Q: What does SevenNet-0 (machine-learned potential) give for Mg1 Y4 Zn1 (space group P4/mmm, no. 123)?
A: The elastic stiffness constant C44 is 10.27 GPa, the Voigt-Reuss-Hill Poisson ratio ν_VRH is 0.407, the longitudinal acoustic velocity (polycrystalline average) is 3.744 km s⁻¹, the vt (polycrystal) is 1.484 km s⁻¹ and the Debye temperature from elastic constants is 165.3 K.

Task: estimate the hybrid DFT (HSE06) result for Fe4ZrSi3 (space group P4/mmm).
Answer: elastic stiffness constant C44 133.8 GPa, Voigt-Reuss-Hill Poisson ratio ν_VRH 0.246, longitudinal acoustic velocity (polycrystalline average) 7.936 km s⁻¹, vt (polycrystal) 4.605 km s⁻¹ and Debye temperature from elastic constants 677.7 K

Q: What does optB88-vdW give for Hf2RuAu (space group Fm-3m)?
A: The elastic stiffness constant C44 is 48.90 GPa and the Voigt-Reuss-Hill Poisson ratio ν_VRH is 0.429.

Q: What does MACE-MPA-0 (machine-learned potential) give for Al3 Co1 Ni1 Pt1 (space group P4mm, no. 99)?
A: The elastic stiffness constant C44 is 101.1 GPa, the Voigt-Reuss-Hill Poisson ratio ν_VRH is 0.353, the longitudinal acoustic velocity (polycrystalline average) is 5.604 km s⁻¹, the vt (polycrystal) is 2.673 km s⁻¹ and the Debye temperature from elastic constants is 383.6 K.

Task: estimate the PET-MAD-S 1.6 (machine-learned potential) result for Ag2 Ba1 Ga1 Ge1 (space group I-4m2, no. 119).
Answer: elastic stiffness constant C44 23.87 GPa, Voigt-Reuss-Hill Poisson ratio ν_VRH 0.337, longitudinal acoustic velocity (polycrystalline average) 3.354 km s⁻¹, vt (polycrystal) 1.662 km s⁻¹ and Debye temperature from elastic constants 192.7 K

Q: What does SevenNet-l3i5 (machine-learned potential) give for Al1 Ge2 La1 Pt1 (space group I4mm, no. 107)?
A: The elastic stiffness constant C44 is 21.70 GPa, the Voigt-Reuss-Hill Poisson ratio ν_VRH is 0.387, the longitudinal acoustic velocity (polycrystalline average) is 3.935 km s⁻¹, the vt (polycrystal) is 1.687 km s⁻¹ and the Debye temperature from elastic constants is 207.3 K.

Q: What does MACE-MPA-0 (machine-learned potential) give for Au1 Cu5 Sn2 (space group I4/mmm, no. 139)?
A: The elastic stiffness constant C44 is 32.78 GPa, the Voigt-Reuss-Hill Poisson ratio ν_VRH is 0.383, the longitudinal acoustic velocity (polycrystalline average) is 3.807 km s⁻¹, the vt (polycrystal) is 1.660 km s⁻¹ and the Debye temperature from elastic constants is 224.4 K.

Q: What does PET-MAD-S 1.6+D3(BJ) (machine-learned potential) give for As1 Br1 Ca1 Sr1 (space group R3m, no. 160)?
A: The elastic stiffness constant C44 is 20.79 GPa, the Voigt-Reuss-Hill Poisson ratio ν_VRH is 0.240, the longitudinal acoustic velocity (polycrystalline average) is 3.937 km s⁻¹, the vt (polycrystal) is 2.304 km s⁻¹ and the Debye temperature from elastic constants is 244.8 K.

Task: estimate the PET-MAD-S 1.6 (machine-learned potential) result for Al4 Ru1 Y5 (space group P4/mmm, no. 123).
Answer: elastic stiffness constant C44 56.69 GPa, Voigt-Reuss-Hill Poisson ratio ν_VRH 0.240, longitudinal acoustic velocity (polycrystalline average) 5.085 km s⁻¹, vt (polycrystal) 2.974 km s⁻¹ and Debye temperature from elastic constants 346.9 K

Task: estimate the hybrid DFT (HSE06) result for Cu1 Li1 Pt2 (space group Fm-3m, no. 225).
Answer: elastic stiffness constant C44 93.42 GPa and Voigt-Reuss-Hill Poisson ratio ν_VRH 0.395

Q: What does MACE-MPA-0 (machine-learned potential) give for Cu1 Hf1 P2 (space group P4/nmm, no. 129)?
A: The elastic stiffness constant C44 is 61.58 GPa, the Voigt-Reuss-Hill Poisson ratio ν_VRH is 0.283, the longitudinal acoustic velocity (polycrystalline average) is 4.994 km s⁻¹, the vt (polycrystal) is 2.746 km s⁻¹ and the Debye temperature from elastic constants is 368.7 K.

Q: What does DFT (PBEsol) give for stannite-type Cu2HgSiTe4?
A: The elastic stiffness constant C44 is 31.53 GPa, the Voigt-Reuss-Hill Poisson ratio ν_VRH is 0.322, the longitudinal acoustic velocity (polycrystalline average) is 3.626 km s⁻¹, the vt (polycrystal) is 1.857 km s⁻¹ and the Debye temperature from elastic constants is 205.5 K.

Task: estimate the EAM (force field) result for Mo1 Ti3 (space group P4/nmm, no. 129) (remark: doubtful: the cell is unstable against strain in DFT).
Answer: elastic stiffness constant C44 90.47 GPa, Voigt-Reuss-Hill Poisson ratio ν_VRH 0.323, longitudinal acoustic velocity (polycrystalline average) 6.036 km s⁻¹, vt (polycrystal) 3.090 km s⁻¹ and Debye temperature from elastic constants 400.5 K
When Ti0.75Mo0.25 (alloy, bcc (β), Im-3m) is measured, the Debye temperature is 320 K (calorimetric, low-temperature specific heat).

Q: What does MACE-MPA-0 (machine-learned potential) give for Ga1 O6 V3 (space group R3, no. 146)?
A: The elastic stiffness constant C44 is 61.22 GPa, the Voigt-Reuss-Hill Poisson ratio ν_VRH is 0.357, the longitudinal acoustic velocity (polycrystalline average) is 7.377 km s⁻¹, the vt (polycrystal) is 3.479 km s⁻¹ and the Debye temperature from elastic constants is 532.8 K.

Task: estimate the PET-MAD-S 1.6+D3(BJ) (machine-learned potential) result for Al4 N5 Sc1 (space group I-4m2, no. 119).
Answer: elastic stiffness constant C44 103.8 GPa, Voigt-Reuss-Hill Poisson ratio ν_VRH 0.288, longitudinal acoustic velocity (polycrystalline average) 9.649 km s⁻¹, vt (polycrystal) 5.269 km s⁻¹ and Debye temperature from elastic constants 785.1 K

Q: What does DFT (PBEsol) give for PbCdSnSe3 (space group P3m1)?
A: The elastic stiffness constant C44 is 29.67 GPa, the Voigt-Reuss-Hill Poisson ratio ν_VRH is 0.323, the longitudinal acoustic velocity (polycrystalline average) is 3.548 km s⁻¹, the vt (polycrystal) is 1.813 km s⁻¹ and the Debye temperature from elastic constants is 205.1 K.